Computed values

We ran DD-PBE0 on HSE06 geometries on Be on Ga's site next to F on O's site in β-Ga2O3 (C2/m) (charge +1, spin 1/2, on the Ga site with 4 O at a mean 1.84 Å and the O site with 3 Ga at a mean 1.91 Å, about C1 symmetry, nucleus: F with 1 Be at 1.71 Å, part of the defect, 2.63 Å from the atom with the most spin) and found that its Fermi contact hyperfine constant for ¹⁹F is 8.98 MHz, its axial component b of the fluorine-19 hyperfine interaction (A∥ = a_iso + 2b) is 18.3 MHz and its net unpaired spin inside the atomic Voronoi polyhedron is 0.008 electrons.
When an interstitial H defect in the near-interface region of a SiO2/4H-SiC(11-20) stack (distance to interface 1 = 1.8 Å, in a-SiO2, CN(O) = 1 at q = +1, CN(O) = 1 at q = -1) is calculated with hybrid DFT (HSE06) (remark: one site in one model; its rebonding leaves an atom further out short of a bond; the defect moves or rebonds away from this site; the H stays a proton, with its electrons on the stack's own atoms; its depth differs with its charge; this method missed its lab check), the effective U for charge state 0 is -0.76 eV.
We ran r2SCAN-D4//ωB97X-D3(BJ) on the gas-phase dissociative ionization e⁻ + SnMe(NMe2) → SnMe + NMe2⁺ (rearranged) + 2 e⁻ (remark: not checked against measurements) and found that its thermochemical reaction threshold ΔE(0 K) is 8.56 eV.
When an interstitial H atom neighboring a Mn-for-Ga substitution in wurtzite GaN (charge 0, spin 5/2, about C3v symmetry, nucleus: Ga with 4 N at 1.93 to 2.00 Å, 2.73 Å from the atom with the most spin, mean of 3 alike) is calculated with PBEsol on HSE06 geometries (remark: the isotropic part lacks core polarization), the ⁶⁹Ga isotropic hyperfine coupling is 4.83 MHz and the Ga-69 dipolar hyperfine constant A_dip (A∥ = A_iso + 2A_dip) is 0.68 MHz.
When an O atom (neighbours Zn at 1.89 Å (which has 4 O), Zn at 1.90 Å (4 O), In at 2.19 Å (5 O); 3.12 Å from the defect) at an O vacancy (charge 0; the missing O was bonded to 2 In and 2 Zn; nearest metals Zn at 1.5 Å, Zn at 1.6 Å, In at 2.3 Å, In at 2.6 Å and Zn at 2.9 Å) in amorphous In-Zn mixed oxide with a molar In-to-Zn ratio of 1:2 is calculated with r2SCAN ΔSCF (remark: not checked against measurements; a learned potential made the glass), the O 1s binding energy relative to the average for oxygen in the defect-free film is -0.02 eV.
When Be on Si's site next to S on C's site in 4H-SiC (P63mc) (in its lowest form at each charge) is calculated with HSEsol (remark: not checked against measurements), the minimum principal component of the elastic dipole tensor for q = 0 (positive = expansive) is 8.9 eV, the intermediate eigenvalue of the elastic dipole tensor in charge state 0 (positive for lattice expansion) is 9.7 eV and the largest eigenvalue of the defect force-dipole tensor at charge 0 (positive when the defect expands the lattice) is 9.8 eV.
We ran DFT (r2SCAN) on the Σ7(321)[-111] symmetric tilt GB of CsCl-type NiAl with W replacing Al (1.09 solutes per nm² of boundary) and found that its shortest W–Ni interatomic distance is 2.46 angstrom, its shortest W–Al interatomic distance is 2.70 angstrom, its q_Bader(W solute) is 0.36 e and its solute-induced expansion normal to the boundary (relative to the clean boundary) is 0.01 angstrom.
We ran r2SCAN+rVV10 on beryllium and germanium co-doped zinc blende AlN, 16.7 at.% Be and 16.7 at.% Ge on the cation sublattice (relaxed lattice parameters and positions (zero stress), one Al32Be8Ge8N48 SQS, no configurational averaging) and found that its unit-cell volume per cation site is 20.10 Å³.
We ran LAK ΔSCF on r2SCAN geometries on a-InGaZnO (In:Ga:Zn = 5:1:6) (quenched structure 7, no defects) (remark: such values missed their lab check; a learned potential made the glass) and found that its shift in mean XPS binding energy difference (O 1s − In 3d), referenced to crystalline In2O3 is -0.10 eV, its shift in mean XPS binding energy difference (O 1s − Ga 2p), referenced to crystalline β-phase Ga2O3 is -0.40 eV and its shift in mean XPS binding energy difference (O 1s − Zn 2p), referenced to crystalline ZnO is -0.45 eV.
We ran PBEsol ΔSCF on r2SCAN+rVV10 geometries on an N atom (in C12H33N4Zr; bonded to 2 C and Zr; one of 3 alike) of reacted Zr(NEtMe)4 (turned into C12H33N4Zr (with H from the slab, on O)) on amorphous Al2O3 surface at a coverage of 7.2 OH per nm² (surface concentration Γ = 0.45 nm⁻²) (remark: not checked against measurements; one small patch, and a learned potential made the glass; the surface is metastable, as it has a lower form; other products may be lower) and found that its N 1s CLS vs. N bonded to 2 C and Zr in gaseous tetrakis(ethylmethylamido)zirconium(IV) is 0.16 eV.
We ran rev-vdW-DF2 on r2SCAN+rVV10 geometries on one Xe atom in a-TiSi2O6 (at one cell's bottleneck, in a ring of 2 Ti, 4 Si and 6 O atoms, centred 1.86 Å from the nearest atom of the undisturbed glass, closest contact Xe to O 2.79 Å) (remark: not checked against measurements; a learned potential made the glass) and found that its permeation energy barrier ΔE_perm (top of the easiest pathway through the glass, with the free gas as zero) is 3.13 eV and its E_a for diffusion (highest transition state on the easiest route through the glass vs. the most stable site) is 3.24 eV.
We ran r2SCAN+rVV10 on pristine CoSi2(111) slab with Si-Co-Si trilayer termination after N adsorption at 12.8 per nm² (surface area of 1.10 nm² per cell) (remark: a rebuilt layer, which a real surface needn't reach) and found that its mean net atomic charge (Bader) of added N with 3 Si neighbors is -2.37 e and its d(N-Si), mean for added N bonded to 3 Si is 1.749 angstrom.